Calculated properties

According to DFT (PBEsol), BaMgOS in Cmcm has a wavenumber of the lowest-lying optical phonon at the Brillouin zone centre (negative if imaginary) of 56.48 cm-1, an average ε∞ of 4.596 and a zero-frequency electronic refractive index (directional average) of 2.144. According to GFN1-xTB (tight binding), Ge4Si in I-4m2 has a wavenumber of the lowest-lying optical phonon at the Brillouin zone centre (negative if imaginary) of 53.13 cm-1. According to PBE+D3(BJ), LiInO2 in R-3m (under uniaxial strain of +1.5% in the [0001] direction) has a wavenumber of the lowest-lying optical phonon at the Brillouin zone centre (negative if imaginary) of 117.4 cm-1. At the DFT (PBEsol) level, GeSi3 in R3m ((0001)-plane biaxial strain: -1.5%) shows a wavenumber of the lowest-lying optical phonon at the Brillouin zone centre (negative if imaginary) of 88.82 cm-1. According to PET-OMAD-S+D3(BJ) (machine-learned potential), InBNP in P3m1 has a wavenumber of the lowest-lying optical phonon at the Brillouin zone centre (negative if imaginary) of -27.32 cm-1. According to DFT (r2SCAN), LaHg2 in P6/mmm has a wavenumber of the lowest-lying optical phonon at the Brillouin zone centre (negative if imaginary) of 43.54 cm-1. According to MACE-MPA-0 (machine-learned potential), Nb3TaN4 in Pm-3m has a wavenumber of the lowest-lying optical phonon at the Brillouin zone centre (negative if imaginary) of -186.3 cm-1. At the PET-MAD-S 1.6 (machine-learned potential) level, HfGeZr2S8 in C222 shows a wavenumber of the lowest-lying optical phonon at the Brillouin zone centre (negative if imaginary) of -85.80 cm-1. At the DFT (PBEsol) level, PbSiC2 in P3m1 (using the SnSiC2 cell parameters) shows a wavenumber of the lowest-lying optical phonon at the Brillouin zone centre (negative if imaginary) of 128.6 cm-1. According to MACE-MPA-0 (machine-learned potential), NbAg3 in Pm-3m has a wavenumber of the lowest-lying optical phonon at the Brillouin zone centre (negative if imaginary) of 86.82 cm-1. According to PBE+D3(BJ), GeSSe in P3m1 has a wavenumber of the lowest-lying optical phonon at the Brillouin zone centre (negative if imaginary) of 143.3 cm-1. According to DFT (PBE), AsGa2BN4 in Pm has a wavenumber of the lowest-lying optical phonon at the Brillouin zone centre (negative if imaginary) of 105.3 cm-1. At the PET-OMat-S (machine-learned potential) level, YInGaSb3 in C2/m shows a wavenumber of the lowest-lying optical phonon at the Brillouin zone centre (negative if imaginary) of -35.06 cm-1. According to WC, Si4GeC3 in P-43m has a wavenumber of the lowest-lying optical phonon at the Brillouin zone centre (negative if imaginary) of 198.5 cm-1. According to PET-MAD-S 1.6 (machine-learned potential), LuTlTe2 in I4/mcm has a wavenumber of the lowest-lying optical phonon at the Brillouin zone centre (negative if imaginary) of 20.75 cm-1. According to DFT (LDA), zinc-blende GaP in F-43m (+2% biaxial strain in the (110) plane) has a wavenumber of the lowest-lying optical phonon at the Brillouin zone centre (negative if imaginary) of 348.0 cm-1. According to PET-OMat-S (machine-learned potential), CdZnSSe in R3m has a wavenumber of the lowest-lying optical phonon at the Brillouin zone centre (negative if imaginary) of 48.14 cm-1. According to rigid-ion Morse (force field), TiSiO4 in Cmmm has a wavenumber of the lowest-lying optical phonon at the Brillouin zone centre (negative if imaginary) of 38.38 cm-1. At the DFT (PBE) level, RuAl2 in I4/mmm (-0.5% biaxial strain in the (001) plane) shows a wavenumber of the lowest-lying optical phonon at the Brillouin zone centre (negative if imaginary) of 246.4 cm-1. According to SevenNet-0 (machine-learned potential), TiSnSi2O8 in P3 has a wavenumber of the lowest-lying optical phonon at the Brillouin zone centre (negative if imaginary) of -31.33 cm-1. At the PET-OMat-S (machine-learned potential) level, ZrWO4 in Pc shows a wavenumber of the lowest-lying optical phonon at the Brillouin zone centre (negative if imaginary) of 93.05 cm-1. At the DFT (PBEsol) level, Sc2O3 in R-3c (using the In2O3 cell parameters) shows a wavenumber of the lowest-lying optical phonon at the Brillouin zone centre (negative if imaginary) of 151.9 cm-1, an average ε∞ of 4.865, a zero-frequency electronic refractive index (directional average) of 2.206 and an optical birefringence (extraordinary minus ordinary) of -0.078. As measured, unstrained Sc2O3 (Ia-3) has an electronic permittivity of 4 (from n squared) and a refractive index of 1.91. At the SevenNet-0 (machine-learned potential) level, 2H-AgCoO2 in P63/mmc (+0.75% biaxial strain in the (0001) plane) shows a wavenumber of the lowest-lying optical phonon at the Brillouin zone centre (negative if imaginary) of 37.24 cm-1. According to DFT (PBEsol), hcp Pt ((0001)-plane biaxial strain: +4.5%) has a wavenumber of the lowest-lying optical phonon at the Brillouin zone centre (negative if imaginary) of 65.88 cm-1. At the PET-OMat-S (machine-learned potential) level, Al2GaNSb2 in P3m1 shows a wavenumber of the lowest-lying optical phonon at the Brillouin zone centre (negative if imaginary) of 27.18 cm-1. At the DFT (r2SCAN) level, CaF2 in Fm-3m shows a wavenumber of the lowest-lying optical phonon at the Brillouin zone centre (negative if imaginary) of 260.9 cm-1 and an average ε∞ of 2.192. When it is measured, the electronic permittivity is 2.036 (extrapolated from visible refractive index, refractive index dispersion). According to DFT (PBEsol), monoclinic NiP2 ((100)-plane biaxial strain: -1.6%) has a wavenumber of the lowest-lying optical phonon at the Brillouin zone centre (negative if imaginary) of 91.56 cm-1. According to PBEsol+D3, CdZnTe2 in P3m1 (+1.5% biaxial strain in the (0001) plane, other dimensions held) has a wavenumber of the lowest-lying optical phonon at the Brillouin zone centre (negative if imaginary) of 31.92 cm-1. According to PET-MAD-S 1.6 (machine-learned potential), CaZrPd4Bi2 in R-3m has a wavenumber of the lowest-lying optical phonon at the Brillouin zone centre (negative if imaginary) of -30.36 cm-1. According to DFT (LDA), a sheet of SnO (-1% biaxial strain in its plane) has a wavenumber of the lowest-lying optical phonon at the Brillouin zone centre (negative if imaginary) of 94.19 cm-1. At the SevenNet-l3i5 (machine-learned potential) level, ReNi2Si in Fm-3m shows a wavenumber of the lowest-lying optical phonon at the Brillouin zone centre (negative if imaginary) of 112.0 cm-1. According to MACE-MPA-0 (machine-learned potential), Pb5HgTe6 in P-6m2 has a wavenumber of the lowest-lying optical phonon at the Brillouin zone centre (negative if imaginary) of 17.44 cm-1.